Relaxed structures from a DFT study of P at the coincidence interface of Ru(0001) with TiN(001)

They can include metastable forms and reference structures, such as a clean host or a free molecule. Learned potentials proposed many of the starting structures, and made any amorphous part.

A periodic cell (N44PRu95Ti44), relaxed in r2SCAN with the first 38 atoms held:
184
Lattice="-2.7043 9.368 0 -10.8172 0 0 -0.429 -0.5017 21.4518" pbc="T T T"
Ti -2.168 0.465 18.149
N -4.201 0.799 18.135
Ti -6.295 1.341 18.107
N -8.354 1.766 18.148
Ti -3.885 2.95 18.144
N -5.932 3.42 18.097
Ti -7.97 3.885 18.119
Ti -5.561 5.494 18.135
N -7.658 6.037 18.132
Ti -9.691 6.379 18.146
N -5.207 7.596 18.126
Ti -7.274 8.098 18.121
N -9.36 8.602 18.129
N -10.891 -0.011 18.208
Ti -10.409 2.086 18.245
N -1.807 2.53 18.185
N -10.05 4.297 18.181
Ti -12.274 4.745 18.24
N -3.506 5.061 18.154
N -11.797 6.827 18.204
Ti -3.165 7.312 18.187
Ti -11.395 8.887 18.195
Ru -6.598 -0.209 20.249
Ru -7.976 2.171 20.239
Ru -5.228 7.061 20.241
Ru -3.906 0.036 20.282
Ru -2.406 2.287 20.295
Ru -9.383 4.516 20.277
Ru -3.836 4.66 20.254
Ru -7.951 6.779 20.281
Ru -1.024 -0.087 20.388
Ru -5.298 2.245 20.419
Ru -6.622 4.506 20.42
Ru -10.725 6.883 20.445
Ru -9.309 -0.116 20.604
Ru -13.286 6.917 20.571
Ru -10.657 2.24 20.667
Ru -11.979 4.565 20.661
Ru -4.787 1.17 0.985
Ru -2.076 1.171 1.026
Ru -6.149 3.497 1.048
Ru -3.432 3.524 1.04
Ru -7.494 5.83 1.014
Ru -4.788 5.886 1.014
Ru -8.83 8.17 1.001
Ru -6.144 8.226 0.955
Ru -7.462 1.163 1.067
Ru -8.818 3.526 1.122
Ru -3.454 8.2 1.062
Ru -10.21 1.18 1.206
Ru -11.58 3.511 1.204
Ru -10.173 5.87 1.151
Ru -2.115 5.857 1.155
Ru -11.549 8.211 1.187
Ru -6.121 0.382 3.167
Ru -3.427 0.383 3.169
Ru -0.749 0.377 3.235
Ru -7.48 2.724 3.187
Ru -4.776 2.727 3.179
Ru -2.103 2.711 3.213
Ru -8.834 5.074 3.202
Ru -6.123 5.075 3.179
Ru -3.45 5.065 3.202
Ru -10.187 7.421 3.222
Ru -7.474 7.421 3.158
Ru -4.794 7.415 3.175
Ru -8.837 0.398 3.258
Ru -10.188 2.741 3.268
Ru -11.548 5.087 3.265
Ru -12.913 7.418 3.263
Ru -7.482 1.164 5.332
Ru -4.761 1.163 5.288
Ru -6.124 3.5 5.304
Ru -7.489 5.848 5.281
Ru -4.75 5.867 5.338
Ru -8.839 8.195 5.3
Ru -6.103 8.206 5.315
Ru -10.197 1.165 5.393
Ru -2.055 1.168 5.383
Ru -11.551 3.511 5.372
Ru -8.839 3.516 5.353
Ru -3.401 3.525 5.354
Ru -10.191 5.863 5.373
Ru -2.088 5.858 5.385
Ru -11.556 8.205 5.389
Ru -3.426 8.198 5.391
Ru -7.462 7.411 7.327
Ru -6.124 0.376 7.371
Ru -7.498 2.71 7.42
Ru -4.731 2.714 7.412
Ru -8.856 5.065 7.435
Ru -6.108 5.081 7.373
Ru -3.393 0.386 7.476
Ru -2.062 2.707 7.542
Ru -10.167 2.759 7.532
Ru -11.52 5.085 7.514
Ru -3.432 5.055 7.543
Ru -10.217 7.43 7.484
Ru -4.779 7.393 7.537
Ru -8.828 0.426 7.564
Ru -0.702 0.352 7.596
Ru -12.885 7.41 7.583
P -6.085 3.525 9.149
Ru -7.499 5.918 9.345
Ru -4.776 1.12 9.43
Ru -8.79 8.177 9.406
Ru -7.363 1.198 9.611
Ru -11.446 3.573 9.581
Ru -1.995 5.803 9.611
Ru -6.26 8.202 9.589
Ru -10.121 1.31 9.713
Ru -3.438 3.419 9.747
Ru -8.697 3.607 9.745
Ru -4.929 5.741 9.724
Ru -2.051 1.015 9.765
Ru -10.138 5.923 9.781
Ru -3.403 7.99 9.752
Ru -11.492 8.339 9.752
Ti -5.91 3.385 11.695
Ti -4.15 0.807 11.828
N -6.347 1.299 11.784
N -3.83 3.052 11.837
N -8.073 3.833 11.825
N -5.534 5.571 11.818
Ti -7.731 6.046 11.793
Ti -5.164 7.638 11.845
N -7.253 8.131 11.807
Ti -9.443 8.599 11.807
Ti -10.874 0.022 11.865
N -2.112 0.518 11.873
Ti -8.453 1.739 11.868
N -10.48 2.089 11.866
Ti -1.753 2.625 11.857
Ti -10.163 4.238 11.882
N -12.216 4.712 11.899
Ti -3.443 5.151 11.86
N -9.788 6.356 11.863
Ti -11.846 6.786 11.899
N -3.128 7.317 11.868
N -11.481 8.883 11.875
N -4.223 0.875 13.912
Ti -6.306 1.324 13.907
N -8.399 1.717 13.947
Ti -3.852 2.998 13.924
N -5.944 3.423 13.866
Ti -8.025 3.869 13.916
Ti -5.574 5.516 13.905
N -7.657 5.975 13.903
N -5.202 7.681 13.938
Ti -7.292 8.098 13.928
N -9.377 8.532 13.919
N -10.853 0.016 13.966
Ti -2.123 0.471 13.957
Ti -10.493 2.113 13.983
N -1.757 2.577 13.965
N -10.12 4.265 13.971
Ti -12.21 4.705 13.991
N -3.479 5.132 13.952
Ti -9.752 6.392 13.95
N -11.842 6.823 13.971
Ti -3.115 7.29 13.981
Ti -11.473 8.923 13.969
Ti -4.213 0.832 16.014
N -6.302 1.298 16.026
Ti -8.392 1.727 16.049
N -3.848 2.984 16.041
Ti -5.931 3.416 16.005
N -8.022 3.855 16.031
N -5.568 5.541 16.03
Ti -7.652 6.005 16.011
Ti -5.195 7.644 16.042
N -7.288 8.104 16.034
Ti -9.374 8.57 16.035
Ti -10.85 0.027 16.079
N -2.124 0.434 16.061
N -10.484 2.144 16.104
Ti -1.751 2.591 16.092
Ti -10.12 4.246 16.091
N -12.198 4.693 16.111
Ti -3.482 5.114 16.058
N -9.744 6.405 16.059
Ti -11.83 6.811 16.076
N -3.103 7.247 16.087
N -11.469 8.959 16.085

A periodic cell (N44PRu95Ti44), relaxed in r2SCAN with the first 38 atoms held:
184
Lattice="-2.7043 9.368 0 -10.8172 0 0 -0.429 -0.5017 21.4518" pbc="T T T"
Ti -2.168 0.465 18.149
N -4.201 0.799 18.135
Ti -6.295 1.341 18.107
N -8.354 1.766 18.148
Ti -3.885 2.95 18.144
N -5.932 3.42 18.097
Ti -7.97 3.885 18.119
Ti -5.561 5.494 18.135
N -7.658 6.037 18.132
Ti -9.691 6.379 18.146
N -5.207 7.596 18.126
Ti -7.274 8.098 18.121
N -9.36 8.602 18.129
N -10.891 -0.011 18.208
Ti -10.409 2.086 18.245
N -1.807 2.53 18.185
N -10.05 4.297 18.181
Ti -12.274 4.745 18.24
N -3.506 5.061 18.154
N -11.797 6.827 18.204
Ti -3.165 7.312 18.187
Ti -11.395 8.887 18.195
Ru -6.598 -0.209 20.249
Ru -7.976 2.171 20.239
Ru -5.228 7.061 20.241
Ru -3.906 0.036 20.282
Ru -2.406 2.287 20.295
Ru -9.383 4.516 20.277
Ru -3.836 4.66 20.254
Ru -7.951 6.779 20.281
Ru -1.024 -0.087 20.388
Ru -5.298 2.245 20.419
Ru -6.622 4.506 20.42
Ru -10.725 6.883 20.445
Ru -9.309 -0.116 20.604
Ru -13.286 6.917 20.571
Ru -10.657 2.24 20.667
Ru -11.979 4.565 20.661
Ru -4.793 1.172 0.987
Ru -2.082 1.173 1.026
Ru -6.156 3.496 1.04
Ru -3.44 3.527 1.04
Ru -7.498 5.83 1.022
Ru -4.795 5.888 1.015
Ru -8.835 8.173 0.999
Ru -6.149 8.229 0.957
Ru -7.467 1.167 1.066
Ru -8.825 3.529 1.124
Ru -3.461 8.202 1.061
Ru -10.217 1.182 1.205
Ru -11.587 3.513 1.202
Ru -10.18 5.875 1.151
Ru -2.119 5.862 1.153
Ru -11.555 8.213 1.19
Ru -6.134 0.389 3.163
Ru -3.438 0.39 3.172
Ru -0.761 0.384 3.236
Ru -7.493 2.728 3.188
Ru -4.784 2.73 3.179
Ru -2.116 2.716 3.216
Ru -8.844 5.083 3.199
Ru -6.134 5.082 3.178
Ru -3.462 5.072 3.192
Ru -10.2 7.427 3.225
Ru -7.485 7.424 3.158
Ru -4.804 7.424 3.185
Ru -8.849 0.404 3.258
Ru -10.202 2.746 3.265
Ru -11.562 5.091 3.263
Ru -12.926 7.427 3.264
Ru -7.507 1.177 5.334
Ru -4.773 1.171 5.292
Ru -8.852 3.522 5.349
Ru -6.142 3.505 5.283
Ru -7.499 5.856 5.299
Ru -4.776 5.88 5.333
Ru -8.856 8.198 5.292
Ru -6.117 8.209 5.317
Ru -10.22 1.176 5.392
Ru -2.074 1.179 5.389
Ru -11.568 3.518 5.374
Ru -3.413 3.536 5.364
Ru -10.217 5.879 5.363
Ru -2.103 5.871 5.38
Ru -11.571 8.215 5.396
Ru -3.454 8.209 5.394
Ru -6.145 0.381 7.354
Ru -7.519 2.728 7.401
Ru -4.749 2.738 7.377
Ru -8.883 5.076 7.432
Ru -6.117 5.066 7.38
Ru -7.49 7.43 7.362
Ru -3.421 0.389 7.492
Ru -2.077 2.716 7.546
Ru -10.185 2.778 7.542
Ru -11.543 5.108 7.513
Ru -3.459 5.084 7.521
Ru -10.238 7.442 7.485
Ru -8.874 0.436 7.556
Ru -0.73 0.372 7.606
Ru -12.915 7.423 7.577
Ru -4.813 7.412 7.564
P -7.481 5.861 9.145
Ru -6.101 3.439 9.345
Ru -4.847 1.208 9.419
Ru -8.837 8.25 9.409
Ru -7.398 1.189 9.556
Ru -11.484 3.613 9.589
Ru -1.974 5.864 9.606
Ru -6.275 8.208 9.625
Ru -10.147 1.381 9.746
Ru -8.696 3.641 9.726
Ru -2.094 1.025 9.761
Ru -3.463 3.44 9.756
Ru -5.093 5.801 9.764
Ru -10.184 5.965 9.752
Ru -3.453 7.998 9.757
Ru -11.547 8.323 9.773
Ti -7.681 5.972 11.719
Ti -4.149 0.802 11.808
N -6.322 1.28 11.813
N -3.798 3.044 11.848
Ti -5.843 3.378 11.802
N -8.049 3.826 11.812
Ti -3.438 5.162 11.836
N -5.524 5.563 11.845
N -9.758 6.345 11.845
N -7.239 8.112 11.783
Ti -9.433 8.594 11.823
Ti -10.86 0.011 11.861
N -2.105 0.515 11.877
Ti -8.422 1.741 11.858
N -10.458 2.077 11.866
Ti -1.745 2.617 11.865
Ti -10.144 4.235 11.879
N -12.19 4.696 11.892
Ti -11.822 6.772 11.901
N -3.113 7.305 11.859
Ti -5.153 7.651 11.872
N -11.472 8.88 11.875
N -4.209 0.863 13.913
Ti -6.297 1.298 13.929
N -8.386 1.711 13.945
Ti -3.824 2.997 13.94
N -5.931 3.416 13.899
Ti -8.012 3.868 13.914
Ti -5.56 5.526 13.924
N -7.648 5.97 13.871
Ti -9.729 6.386 13.937
N -5.192 7.679 13.944
Ti -7.286 8.078 13.909
N -9.364 8.518 13.918
N -10.844 0.01 13.964
Ti -2.117 0.469 13.961
Ti -10.478 2.108 13.978
N -1.741 2.571 13.968
N -10.105 4.26 13.965
Ti -12.198 4.696 13.988
N -3.464 5.128 13.95
N -11.827 6.815 13.972
Ti -3.1 7.28 13.978
Ti -11.466 8.919 13.964
Ti -4.207 0.826 16.021
N -6.296 1.292 16.034
N -3.841 2.981 16.047
Ti -5.927 3.414 16.003
N -8.018 3.853 16.032
N -5.563 5.54 16.034
Ti -7.65 6.003 16.011
Ti -5.191 7.646 16.04
N -7.283 8.1 16.028
Ti -9.369 8.561 16.03
Ti -10.842 0.022 16.079
N -2.117 0.432 16.061
Ti -8.388 1.727 16.052
N -10.478 2.141 16.102
Ti -1.745 2.587 16.092
Ti -10.111 4.248 16.086
N -12.191 4.691 16.109
Ti -3.474 5.115 16.064
N -9.737 6.401 16.054
Ti -11.825 6.805 16.075
N -3.097 7.245 16.087
N -11.464 8.956 16.083

A periodic cell (N44PRu95Ti44), relaxed in r2SCAN with the first 38 atoms held:
184
Lattice="-2.7043 9.368 0 -10.8172 0 0 -0.429 -0.5017 21.4518" pbc="T T T"
Ti -2.168 0.465 18.149
N -4.201 0.799 18.135
Ti -6.295 1.341 18.107
N -8.354 1.766 18.148
Ti -3.885 2.95 18.144
N -5.932 3.42 18.097
Ti -7.97 3.885 18.119
Ti -5.561 5.494 18.135
N -7.658 6.037 18.132
Ti -9.691 6.379 18.146
N -5.207 7.596 18.126
Ti -7.274 8.098 18.121
N -9.36 8.602 18.129
N -10.891 -0.011 18.208
Ti -10.409 2.086 18.245
N -1.807 2.53 18.185
N -10.05 4.297 18.181
Ti -12.274 4.745 18.24
N -3.506 5.061 18.154
N -11.797 6.827 18.204
Ti -3.165 7.312 18.187
Ti -11.395 8.887 18.195
Ru -6.598 -0.209 20.249
Ru -7.976 2.171 20.239
Ru -5.228 7.061 20.241
Ru -3.906 0.036 20.282
Ru -2.406 2.287 20.295
Ru -9.383 4.516 20.277
Ru -3.836 4.66 20.254
Ru -7.951 6.779 20.281
Ru -1.024 -0.087 20.388
Ru -5.298 2.245 20.419
Ru -6.622 4.506 20.42
Ru -10.725 6.883 20.445
Ru -9.309 -0.116 20.604
Ru -13.286 6.917 20.571
Ru -10.657 2.24 20.667
Ru -11.979 4.565 20.661
Ru -4.799 1.179 0.989
Ru -2.091 1.179 1.027
Ru -6.165 3.503 1.04
Ru -3.45 3.534 1.039
Ru -7.507 5.836 1.011
Ru -4.803 5.895 1.014
Ru -8.844 8.18 1.01
Ru -6.162 8.234 0.961
Ru -7.475 1.174 1.067
Ru -8.835 3.537 1.124
Ru -2.129 5.865 1.149
Ru -3.467 8.211 1.06
Ru -10.228 1.187 1.207
Ru -11.597 3.517 1.201
Ru -10.187 5.88 1.151
Ru -11.568 8.221 1.189
Ru -6.146 0.401 3.168
Ru -3.456 0.403 3.18
Ru -0.779 0.399 3.248
Ru -7.508 2.743 3.187
Ru -4.801 2.746 3.183
Ru -2.133 2.73 3.215
Ru -8.858 5.091 3.201
Ru -6.147 5.094 3.181
Ru -3.481 5.083 3.196
Ru -10.212 7.441 3.214
Ru -7.501 7.437 3.163
Ru -4.824 7.44 3.171
Ru -8.87 0.419 3.258
Ru -10.22 2.758 3.27
Ru -11.578 5.099 3.258
Ru -12.949 7.439 3.255
Ru -7.536 1.196 5.319
Ru -4.79 1.194 5.297
Ru -6.161 3.531 5.294
Ru -7.525 5.869 5.282
Ru -4.787 5.909 5.347
Ru -8.877 8.216 5.307
Ru -6.157 8.233 5.324
Ru -10.245 1.198 5.398
Ru -2.116 1.194 5.396
Ru -11.596 3.532 5.38
Ru -8.885 3.543 5.357
Ru -3.44 3.551 5.368
Ru -10.229 5.884 5.351
Ru -2.121 5.885 5.369
Ru -11.604 8.242 5.373
Ru -3.476 8.23 5.392
Ru -6.135 5.119 7.339
Ru -6.178 0.435 7.359
Ru -7.55 2.746 7.394
Ru -4.792 2.768 7.413
Ru -8.908 5.097 7.427
Ru -7.518 7.439 7.38
Ru -3.48 0.405 7.541
Ru -8.909 0.459 7.548
Ru -11.567 5.131 7.514
Ru -3.464 5.103 7.517
Ru -10.281 7.445 7.45
Ru -4.854 7.465 7.527
Ru -0.783 0.395 7.613
Ru -2.118 2.733 7.566
Ru -10.246 2.807 7.562
Ru -12.934 7.465 7.552
P -8.976 8.282 9.171
Ru -6.198 3.586 9.342
Ru -7.481 5.8 9.345
Ru -7.461 1.252 9.537
Ru -4.897 1.279 9.485
Ru -11.523 3.696 9.648
Ru -2.034 5.917 9.573
Ru -10.248 1.347 9.738
Ru -3.515 3.467 9.728
Ru -8.764 3.588 9.723
Ru -4.917 5.857 9.709
Ru -3.398 8.126 9.716
Ru -2.18 0.979 9.795
Ru -10.116 6.007 9.766
Ru -6.633 8.219 9.764
Ru -11.597 8.356 9.767
N -6.291 1.253 11.765
Ti -1.737 2.58 11.847
N -3.785 3.039 11.848
Ti -5.835 3.335 11.758
N -8.05 3.793 11.825
N -5.484 5.571 11.816
Ti -7.638 5.983 11.803
N -9.727 6.348 11.848
Ti -5.133 7.657 11.827
N -7.227 8.089 11.837
Ti -9.39 8.528 11.764
Ti -10.822 -0.012 11.899
N -2.089 0.489 11.884
Ti -4.138 0.804 11.851
Ti -8.416 1.713 11.856
N -10.451 2.055 11.87
Ti -10.119 4.231 11.884
N -12.158 4.657 11.86
Ti -3.415 5.156 11.856
Ti -11.807 6.756 11.893
N -3.084 7.296 11.864
N -11.446 8.862 11.872
N -4.198 0.857 13.926
Ti -6.289 1.278 13.914
N -8.37 1.693 13.94
Ti -3.817 2.997 13.942
N -5.918 3.406 13.889
Ti -7.996 3.842 13.916
N -3.448 5.118 13.95
Ti -5.538 5.517 13.912
N -7.628 5.953 13.905
Ti -9.717 6.381 13.944
N -5.173 7.667 13.936
Ti -7.265 8.075 13.935
N -9.351 8.511 13.89
N -10.828 -0.003 13.976
Ti -2.105 0.453 13.96
Ti -10.468 2.101 13.98
N -1.731 2.558 13.963
N -10.092 4.248 13.968
Ti -12.182 4.677 13.979
N -11.812 6.803 13.965
Ti -3.091 7.266 13.978
Ti -11.436 8.902 13.963
Ti -4.201 0.828 16.018
N -6.291 1.287 16.028
Ti -8.381 1.72 16.049
N -3.834 2.976 16.046
Ti -5.918 3.406 16.009
N -8.01 3.845 16.034
N -5.555 5.535 16.033
Ti -7.642 5.992 16.01
Ti -5.184 7.64 16.046
N -7.274 8.094 16.033
Ti -9.364 8.556 16.025
Ti -10.833 0.014 16.079
N -2.11 0.426 16.063
N -10.472 2.135 16.103
Ti -1.737 2.582 16.093
Ti -10.107 4.243 16.088
N -12.184 4.684 16.105
Ti -3.467 5.109 16.058
N -9.733 6.396 16.056
Ti -11.816 6.799 16.071
N -3.09 7.239 16.087
N -11.456 8.949 16.082

A periodic cell (N44PRu95Ti44), relaxed in r2SCAN with the first 38 atoms held:
184
Lattice="-2.7043 9.368 0 -10.8172 0 0 -0.429 -0.5017 21.4518" pbc="T T T"
Ti -2.168 0.465 18.149
N -4.201 0.799 18.135
Ti -6.295 1.341 18.107
N -8.354 1.766 18.148
Ti -3.885 2.95 18.144
N -5.932 3.42 18.097
Ti -7.97 3.885 18.119
Ti -5.561 5.494 18.135
N -7.658 6.037 18.132
Ti -9.691 6.379 18.146
N -5.207 7.596 18.126
Ti -7.274 8.098 18.121
N -9.36 8.602 18.129
N -10.891 -0.011 18.208
Ti -10.409 2.086 18.245
N -1.807 2.53 18.185
N -10.05 4.297 18.181
Ti -12.274 4.745 18.24
N -3.506 5.061 18.154
N -11.797 6.827 18.204
Ti -3.165 7.312 18.187
Ti -11.395 8.887 18.195
Ru -6.598 -0.209 20.249
Ru -7.976 2.171 20.239
Ru -5.228 7.061 20.241
Ru -3.906 0.036 20.282
Ru -2.406 2.287 20.295
Ru -9.383 4.516 20.277
Ru -3.836 4.66 20.254
Ru -7.951 6.779 20.281
Ru -1.024 -0.087 20.388
Ru -5.298 2.245 20.419
Ru -6.622 4.506 20.42
Ru -10.725 6.883 20.445
Ru -9.309 -0.116 20.604
Ru -13.286 6.917 20.571
Ru -10.657 2.24 20.667
Ru -11.979 4.565 20.661
Ru -4.782 1.173 0.996
Ru -2.068 1.171 1.026
Ru -6.146 3.493 1.044
Ru -3.427 3.523 1.035
Ru -7.49 5.828 1.017
Ru -4.783 5.884 1.01
Ru -8.824 8.167 0.996
Ru -6.14 8.223 0.954
Ru -7.458 1.16 1.073
Ru -8.812 3.522 1.12
Ru -3.449 8.199 1.059
Ru -10.203 1.177 1.207
Ru -11.575 3.509 1.205
Ru -10.168 5.869 1.151
Ru -2.105 5.858 1.156
Ru -11.542 8.209 1.188
Ru -6.11 0.378 3.168
Ru -3.418 0.382 3.163
Ru -0.733 0.374 3.234
Ru -7.471 2.718 3.189
Ru -4.765 2.723 3.186
Ru -2.093 2.708 3.218
Ru -8.825 5.069 3.2
Ru -6.112 5.074 3.177
Ru -3.442 5.061 3.188
Ru -10.18 7.417 3.226
Ru -7.465 7.414 3.161
Ru -4.781 7.41 3.172
Ru -8.824 0.394 3.257
Ru -10.179 2.738 3.275
Ru -11.536 5.08 3.268
Ru -12.899 7.415 3.262
Ru -7.466 1.162 5.344
Ru -4.745 1.156 5.304
Ru -6.125 3.492 5.287
Ru -7.474 5.847 5.287
Ru -4.728 5.871 5.334
Ru -8.818 8.177 5.291
Ru -6.098 8.194 5.291
Ru -10.176 1.161 5.398
Ru -2.033 1.174 5.367
Ru -11.539 3.502 5.381
Ru -8.815 3.495 5.364
Ru -3.386 3.519 5.353
Ru -10.183 5.859 5.377
Ru -2.065 5.855 5.385
Ru -11.535 8.199 5.406
Ru -3.408 8.19 5.385
Ru -6.074 5.085 7.318
Ru -7.447 7.399 7.348
Ru -6.11 0.352 7.395
Ru -3.349 0.351 7.438
Ru -7.468 2.693 7.441
Ru -4.737 2.741 7.402
Ru -8.84 5.048 7.427
Ru -10.149 2.738 7.54
Ru -2.05 2.697 7.546
Ru -3.406 5.048 7.523
Ru -11.507 5.074 7.526
Ru -10.191 7.423 7.504
Ru -4.767 7.413 7.531
Ru -0.68 0.347 7.583
Ru -8.788 0.421 7.56
Ru -12.861 7.397 7.591
P -4.644 1.188 9.175
Ru -7.432 5.82 9.333
Ru -6.124 3.625 9.351
Ru -8.784 8.123 9.443
Ru -11.456 3.539 9.585
Ru -1.965 5.796 9.635
Ru -6.233 8.187 9.605
Ru -10.147 1.282 9.707
Ru -8.689 3.516 9.741
Ru -4.889 5.841 9.713
Ru -10.107 5.921 9.748
Ru -3.363 8.033 9.735
Ru -1.976 1.048 9.761
Ru -6.99 1.225 9.77
Ru -3.505 3.336 9.764
Ru -11.454 8.319 9.769
Ti -4.185 0.843 11.742
Ti -7.743 6.062 11.743
N -6.359 1.302 11.833
Ti -8.471 1.705 11.849
N -3.853 3.041 11.849
Ti -5.933 3.406 11.8
N -8.101 3.816 11.83
Ti -3.465 5.148 11.846
N -5.532 5.593 11.82
N -7.28 8.153 11.769
Ti -9.462 8.582 11.841
Ti -10.892 0.032 11.887
N -2.134 0.533 11.868
N -10.5 2.088 11.871
Ti -1.765 2.631 11.874
Ti -10.166 4.23 11.888
N -12.234 4.721 11.869
N -9.795 6.351 11.857
Ti -11.855 6.794 11.893
N -3.132 7.327 11.871
Ti -5.165 7.662 11.858
N -11.495 8.891 11.881
Ti -2.15 0.476 13.95
N -4.233 0.874 13.878
Ti -6.321 1.309 13.929
N -8.412 1.716 13.947
Ti -3.86 2.995 13.935
N -5.957 3.435 13.898
Ti -8.039 3.867 13.912
Ti -5.585 5.543 13.911
N -7.666 5.98 13.895
N -5.213 7.693 13.934
Ti -7.299 8.118 13.91
N -9.386 8.53 13.93
N -10.866 0.019 13.974
Ti -10.494 2.121 13.986
N -1.767 2.581 13.969
N -10.13 4.268 13.968
Ti -12.22 4.713 13.985
N -3.489 5.136 13.95
Ti -9.753 6.383 13.955
N -11.849 6.824 13.97
Ti -3.122 7.288 13.979
Ti -11.486 8.922 13.973
Ti -4.215 0.833 16.013
N -6.306 1.298 16.028
N -3.851 2.985 16.044
Ti -5.938 3.426 16.003
N -8.028 3.856 16.033
N -5.574 5.546 16.032
Ti -7.655 6.011 16.019
Ti -5.201 7.648 16.038
N -7.292 8.107 16.028
Ti -9.376 8.56 16.033
Ti -10.858 0.031 16.08
N -2.129 0.436 16.06
Ti -8.397 1.724 16.057
N -10.49 2.145 16.106
Ti -1.758 2.592 16.089
Ti -10.121 4.251 16.088
N -12.204 4.694 16.107
Ti -3.485 5.115 16.06
N -9.747 6.406 16.059
Ti -11.837 6.811 16.076
N -3.107 7.248 16.088
N -11.474 8.96 16.086

A periodic cell (N44PRu95Ti44), relaxed in r2SCAN with the first 38 atoms held:
184
Lattice="-2.7043 9.368 0 -10.8172 0 0 -0.429 -0.5017 21.4518" pbc="T T T"
Ti -2.168 0.465 18.149
N -4.201 0.799 18.135
Ti -6.295 1.341 18.107
N -8.354 1.766 18.148
Ti -3.885 2.95 18.144
N -5.932 3.42 18.097
Ti -7.97 3.885 18.119
Ti -5.561 5.494 18.135
N -7.658 6.037 18.132
Ti -9.691 6.379 18.146
N -5.207 7.596 18.126
Ti -7.274 8.098 18.121
N -9.36 8.602 18.129
N -10.891 -0.011 18.208
Ti -10.409 2.086 18.245
N -1.807 2.53 18.185
N -10.05 4.297 18.181
Ti -12.274 4.745 18.24
N -3.506 5.061 18.154
N -11.797 6.827 18.204
Ti -3.165 7.312 18.187
Ti -11.395 8.887 18.195
Ru -6.598 -0.209 20.249
Ru -7.976 2.171 20.239
Ru -5.228 7.061 20.241
Ru -3.906 0.036 20.282
Ru -2.406 2.287 20.295
Ru -9.383 4.516 20.277
Ru -3.836 4.66 20.254
Ru -7.951 6.779 20.281
Ru -1.024 -0.087 20.388
Ru -5.298 2.245 20.419
Ru -6.622 4.506 20.42
Ru -10.725 6.883 20.445
Ru -9.309 -0.116 20.604
Ru -13.286 6.917 20.571
Ru -10.657 2.24 20.667
Ru -11.979 4.565 20.661
Ru -4.796 1.181 0.987
Ru -2.085 1.184 1.025
Ru -6.16 3.506 1.038
Ru -3.444 3.537 1.037
Ru -7.505 5.838 1.012
Ru -4.799 5.899 1.006
Ru -8.839 8.183 1.001
Ru -6.154 8.238 0.955
Ru -7.473 1.176 1.067
Ru -8.832 3.54 1.119
Ru -10.182 5.885 1.146
Ru -3.461 8.216 1.064
Ru -10.223 1.193 1.205
Ru -11.59 3.523 1.208
Ru -2.126 5.867 1.153
Ru -11.559 8.228 1.187
Ru -6.139 0.406 3.166
Ru -3.446 0.411 3.171
Ru -0.771 0.408 3.241
Ru -7.501 2.75 3.184
Ru -4.797 2.749 3.176
Ru -2.124 2.736 3.216
Ru -8.849 5.099 3.2
Ru -6.143 5.101 3.174
Ru -3.475 5.088 3.199
Ru -12.939 7.447 3.25
Ru -10.203 7.449 3.217
Ru -7.491 7.444 3.161
Ru -4.814 7.445 3.168
Ru -8.861 0.429 3.253
Ru -10.214 2.764 3.266
Ru -11.571 5.106 3.256
Ru -7.524 1.203 5.329
Ru -4.783 1.202 5.294
Ru -6.157 3.54 5.284
Ru -10.215 5.908 5.343
Ru -7.516 5.878 5.285
Ru -4.795 5.919 5.322
Ru -8.87 8.222 5.298
Ru -6.121 8.246 5.321
Ru -10.236 1.214 5.403
Ru -2.085 1.211 5.402
Ru -11.589 3.546 5.393
Ru -8.882 3.549 5.35
Ru -3.428 3.531 5.351
Ru -2.116 5.897 5.368
Ru -3.458 8.24 5.393
Ru -11.57 8.252 5.367
Ru -6.16 0.427 7.346
Ru -7.49 7.458 7.335
Ru -7.546 2.762 7.391
Ru -4.79 2.765 7.399
Ru -8.913 5.108 7.439
Ru -6.141 5.123 7.351
Ru -3.433 0.427 7.508
Ru -3.519 5.064 7.48
Ru -11.547 5.153 7.474
Ru -12.907 7.487 7.51
Ru -10.248 7.475 7.485
Ru -0.739 0.395 7.634
Ru -8.896 0.47 7.567
Ru -2.089 2.743 7.607
Ru -10.259 2.837 7.586
Ru -4.802 7.454 7.557
P -2.273 5.795 9.23
Ru -6.188 3.55 9.336
Ru -7.506 5.911 9.321
Ru -4.873 1.215 9.439
Ru -8.815 8.284 9.366
Ru -7.432 1.25 9.526
Ru -6.287 8.195 9.619
Ru -8.778 3.651 9.685
Ru -4.993 5.802 9.741
Ru -2.096 0.978 9.789
Ru -10.236 1.454 9.776
Ru -3.55 3.397 9.767
Ru -11.705 3.95 9.798
Ru -10.045 6.048 9.788
Ru -3.308 7.874 9.809
Ru -11.466 8.438 9.799
Ti -4.152 0.773 11.835
N -6.307 1.267 11.823
Ti -5.843 3.35 11.773
N -8.048 3.798 11.823
Ti -3.41 5.136 11.82
N -5.499 5.561 11.835
Ti -7.672 5.996 11.786
Ti -11.863 6.73 11.801
N -7.224 8.102 11.813
Ti -9.42 8.563 11.811
Ti -10.841 -0.014 11.863
N -2.09 0.475 11.886
Ti -8.409 1.735 11.857
N -10.445 2.051 11.886
Ti -1.744 2.558 11.86
N -3.79 3.019 11.86
Ti -10.112 4.217 11.874
N -12.147 4.62 11.88
N -9.751 6.336 11.864
N -3.084 7.27 11.89
Ti -5.134 7.639 11.862
N -11.459 8.869 11.879
N -4.2 0.849 13.921
Ti -6.294 1.291 13.934
N -8.376 1.696 13.946
Ti -3.822 2.982 13.94
N -5.922 3.408 13.896
Ti -8.002 3.861 13.927
N -3.452 5.107 13.933
Ti -5.538 5.506 13.915
N -7.636 5.958 13.906
Ti -9.74 6.383 13.934
N -11.818 6.794 13.931
N -5.177 7.662 13.943
Ti -7.275 8.07 13.934
N -9.359 8.509 13.919
N -10.833 -0.009 13.964
Ti -2.105 0.451 13.968
Ti -10.465 2.083 13.986
N -1.733 2.55 13.966
N -10.095 4.242 13.966
Ti -12.18 4.672 13.994
Ti -3.079 7.263 13.989
Ti -11.453 8.887 13.95
Ti -4.203 0.819 16.022
N -6.293 1.286 16.036
N -3.835 2.975 16.046
Ti -5.92 3.406 16.01
N -8.013 3.845 16.037
N -5.557 5.532 16.035
Ti -7.642 5.995 16.014
Ti -5.184 7.636 16.045
N -7.279 8.093 16.037
Ti -9.366 8.556 16.034
Ti -10.836 0.01 16.081
N -2.112 0.423 16.065
Ti -8.383 1.721 16.054
N -10.473 2.132 16.104
Ti -1.736 2.581 16.091
Ti -10.11 4.24 16.088
N -12.186 4.681 16.106
Ti -3.465 5.108 16.055
N -9.737 6.394 16.053
Ti -11.823 6.791 16.072
N -3.09 7.235 16.086
N -11.46 8.946 16.079
